{"compound": "NiGa2O4", "space_group": "R3m", "system": "Li substituting for Ni (4-fold site), 1 in 4", "method": "PBE", "lattice constant a [Å]": 5.942, "lattice constant c [Å]": 14.38, "mean distance from the doped site to its 4 nearest neighbours [Å]": 1.977, "change in volume per atom [%]": -1.278}